Calculated properties

At the RPBE level, an Ag-vacancy complex in Ni (in the lowest form on its migration path) shows a site-projected magnetic moment at the solute, μ_solute of 0.0 μ_B and a ΔM_tot (defective minus pristine cell) of -1.6 μ_B.